We ran ωB97M-V//ωB97X-D3(BJ) on gaseous WOCl4(NCMe) (name: (acetonitrile)tetrachlorooxotungsten) and found that its W-centred 5d character of the orbital holding the additional electron in the fragmented anion is 68 %, its Cl-centred 3p character of the orbital holding the additional electron in the fragmented anion is 28 % and its root-mean-square radius of the orbital occupied by the excess electron in the dissociated anion is 1.7 Å.